Within DFT-PBE, Sn substituting for Ti in Hf3TiN2 (Cc) (1 in 6) is found to have an electronic DOS in a window of about ±0.4 eV centered on the Fermi energy of 0.519 states/eV per atom.
Within PW91, substitutional Hg on the Ag site (HgAg) in Mg2PdAg (Cmmm) (doped at 1 in 8, biaxially strained by +1.2% in the (110) plane) is found to have an electronic DOS in a window of about ±0.4 eV centered on the Fermi energy of 0.339 states/eV per atom.
Within revTPSS, HfZrTiN3 (P3m1) is found to have an electronic DOS in a window of about ±0.4 eV centered on the Fermi energy of 0.342 states/eV per atom.
Within DFT-r2SCAN, neutral antisite Hf on the Nb sublattice (HfNb) in Hf3Nb2C5 (C2/m) (supercell size: 30 atoms) is found to have an electronic DOS in a window of about ±0.4 eV centered on the Fermi energy of 0.241 states/eV per atom.
NbAu3 (Fm-3m) was studied in DFT-r2SCAN, where its electronic DOS in a window of about ±0.4 eV centered on the Fermi energy equals 0.470 states/eV per atom.
Within DFT-PBE, the neutral C vacancy (VC) (site 1 of 3) in GeSi3C3Sn (P3m1) ((0001) biaxial strain ε = -1.5% (indexed on the ordered crystal's axes), 32 atoms per cell) is found to have an electronic DOS in a window of about ±0.4 eV centered on the Fermi energy of 0.141 states/eV per atom.
HfMoS4 (Cm) was studied in DFT-PBE (remark: doubtful), where its electronic DOS in a window of about ±0.4 eV centered on the Fermi energy equals 0.157 states/eV per atom.
Substitutional Hf (HfTa) in bcc Ta (3.12% Hf doping) was studied in DFT-r2SCAN, where its electronic DOS in a window of about ±0.4 eV centered on the Fermi energy equals 1.253 states/eV per atom.
Within PW91, substitutional In on the Ge site (InGe) (site 4 of 6) in SnGe6Pb (P3m1) (site fraction 1/24) is found to have an electronic DOS in a window of about ±0.4 eV centered on the Fermi energy of 0.126 states/eV per atom.
Within DFT-r2SCAN, ordered Hf0.5Ti0.5N (P4/mmm) is found to have an electronic DOS in a window of about ±0.4 eV centered on the Fermi energy of 0.406 states/eV per atom.
Within DFT (LDA), As substituting for C (site 2 of 2) in Si2CGe (P3m1) (1 in 8) is found to have an electronic DOS in a window of about ±0.4 eV centered on the Fermi energy of 0.129 states/eV per atom.
Within DFT-PBEsol, neutral interstitial H (H_i) in BaPbNb2O6 (Fm-3m) (supercell size: 30 atoms) is found to have an electronic DOS in a window of about ±0.4 eV centered on the Fermi energy of 0.263 states/eV per atom.
Within DFT-r2SCAN, TaTiZnSi (Fmmm) is found to have an electronic DOS in a window of about ±0.4 eV centered on the Fermi energy of 0.493 states/eV per atom.
A neutral Pt interstitial (Pt_i) in 1T-PtSe2 (P-3m1) (27-atom simulation cell, -2% equibiaxial strain parallel to (0001)) was studied in PBE+D3(BJ), where its electronic DOS in a window of about ±0.4 eV centered on the Fermi energy equals 0.358 states/eV per atom.
Within LAK, the neutral Ir vacancy (VIr) in C15 YIr2 (supercell size: 24 atoms) is found to have an electronic DOS in a window of about ±0.4 eV centered on the Fermi energy of 0.697 states/eV per atom.
Substitutional Bi on the Ge site (BiGe) in ScTaGe2Te2 (P4mm) (site fraction 1/8) was studied in DFT-PBE, where its electronic DOS in a window of about ±0.4 eV centered on the Fermi energy equals 0.322 states/eV per atom.
Within DFT-r2SCAN, ordered W0.25Mo0.75N (P-3m1) is found to have an electronic DOS in a window of about ±0.4 eV centered on the Fermi energy of 0.393 states/eV per atom.
Neutral interstitial N (N_i) in rock-salt NbC (supercell size: 54 atoms) was studied in optB88-vdW, where its electronic DOS in a window of about ±0.4 eV centered on the Fermi energy equals 0.360 states/eV per atom.
Within PBE+D3(BJ), substitutional Zr on the Nb site (ZrNb) in NbWS3Se (P3m1) (site fraction 1/4) is found to have an electronic DOS in a window of about ±0.4 eV centered on the Fermi energy of 0.367 states/eV per atom.
Within DFT (LDA), ordered In2.5Al0.5N2As (Cm) is found to have an electronic DOS in a window of about ±0.4 eV centered on the Fermi energy of 0.091 states/eV per atom.
Substitutional C on the N site (CN) (next to 6 Hf) in ordered Hf0.4Zr0.2Ti0.4N (R-3m) (20% C doping) was studied in DFT-PBE, where its electronic DOS in a window of about ±0.4 eV centered on the Fermi energy equals 0.345 states/eV per atom.
Within DFT-PBEsol, substitutional In on the Al site (InAl) (11-fold site) in Ti2NbAl3 (P-3m1) (site fraction 1/18) is found to have an electronic DOS in a window of about ±0.4 eV centered on the Fermi energy of 0.672 states/eV per atom.
WSiC2 (P63mc) was studied in DFT-PBEsol, where its electronic DOS in a window of about ±0.4 eV centered on the Fermi energy equals 0.393 states/eV per atom.
Substitutional Bi on the Sn site (BiSn) (site 2 of 2) in ordered Ge0.5SiSn0.5C (P3m1) (25% Bi doping) was studied in r2SCAN+SOC (remark: doubtful), where its electronic DOS in a window of about ±0.4 eV centered on the Fermi energy equals 0.147 states/eV per atom.
The neutral Se vacancy (VSe) (site 1 of 3) in ordered NbS0.5Se1.5 (P3m1) (supercell size: 24 atoms) was studied in rev-vdW-DF2 (remark: doubtful), where its electronic DOS in a window of about ±0.4 eV centered on the Fermi energy equals 0.576 states/eV per atom.
Within DFT-PBE, Hf2Ti2NbC4N (Imm2) is found to have an electronic DOS in a window of about ±0.4 eV centered on the Fermi energy of 0.254 states/eV per atom.
Ga substituting for Cd (next to 6 Se) in Cd2SnSSe2 (P3m1) (12.5% Ga) was studied in SCAN, where its electronic DOS in a window of about ±0.4 eV centered on the Fermi energy equals 0.137 states/eV per atom.
Substitutional Pb on the Zr site (PbZr) in ordered Zr0.5Ti0.5N (R-3m) (25% Pb doping) was studied in PW91, where its electronic DOS in a window of about ±0.4 eV centered on the Fermi energy equals 0.402 states/eV per atom.
Within DFT-r2SCAN, substitutional Cl on the B site (ClB) (site 2 of 3) in ω-WB2 (site fraction 1/32) is found to have an electronic DOS in a window of about ±0.4 eV centered on the Fermi energy of 0.272 states/eV per atom.
Within SCAN, CeIr3 (R-3m) (remark: doubtful: the average over energy may be far from the value at the Fermi level itself, and can even change the other way) is found to have an electronic DOS in a window of about ±0.4 eV centered on the Fermi energy of 1.306 states/eV per atom.
Within DFT-PBE, NbAl12 (Im-3) is found to have an electronic DOS in a window of about ±0.4 eV centered on the Fermi energy of 0.462 states/eV per atom.
Within LAK, Ta3NbC4 (Pm-3m) is found to have an electronic DOS in a window of about ±0.4 eV centered on the Fermi energy of 0.306 states/eV per atom and an energy of mixing ΔE_mix (reference states: TaC and NbC, both in space group Fm-3m) of -2.840 meV/atom.